Crystal & Case & Method & Remark & E_seg relative to a substitutional site in bulk Cu (negative if bound) [eV] \\
\hline
Ta at the Σ17 (410) symmetric tilt grain boundary ([001] tilt axis) in fcc Cu & substituting on the most compressed Cu site, one solute atom per 0.79 nm² & r²SCAN & this method missed its lab check & 0.69 \\